Computed values

A sheet of CrOCl (Pmmn) (3 layers) was studied in r2SCAN+rVV10, where its valence band maximum below the vacuum level equals 6.39 eV.
Within LDA, the (1 1 0) facet of germanium (Ge) (I4/mmm) (12.2 Å thick hydrogen-passivated film) is found to have a valence band maximum below the vacuum level of 4.53 eV.
Within PBE, the (110) surface of SnSiO4 (I41/amd) (7.0 Å film) is found to have a valence band maximum below the vacuum level of 7.85 eV.
Within PBE+D3, GaAl2Sb3(11-20) (P3m1) (6.6 Å thick layer) is found to have a valence band maximum below the vacuum level of 4.79 eV.
Within HSE06, the (010) surface of KHS (P21/m) (9.7 Å film) is found to have a valence band maximum below the vacuum level of 5.69 eV.
The (1 1 1) facet of antifluorite potassium hexachloroplatinate(IV) (Fm-3m) (17.3 Å thick layer) was studied in PBEsol, where its valence band maximum below the vacuum level equals 6.69 eV.
A sheet of Janus SnSSe (P3m1) (1 layer) was studied in SCAN (remark: doubtful), where its valence band maximum below the vacuum level equals 6.61 eV.
The (10-10) surface of Ge3Si (P63mc) (6.8 Å film, hydrogen-capped) was studied in PBE+D3(BJ), where its valence band maximum below the vacuum level equals 4.53 eV.
Within PBEsol, InGa2As3(1 0 0) (Imm2) (4.1 Å thick layer) is found to have a valence band maximum below the vacuum level of 5.16 eV.
Within PBE, InGaMgO4(11-20) (R3m) (8.5 Å thick layer) is found to have a valence band maximum below the vacuum level of 5.97 eV.
ordered Cd0.25Zn0.75O(0 1 0) (Cm) (8.3 Å thick layer) was studied in WC, where its valence band maximum below the vacuum level equals 5.94 eV.
Within PBE, Ge2Sc2Se2Te3(0 1 0) (Cm) (8.5 Å thick layer) is found to have a valence band maximum below the vacuum level of 4.67 eV.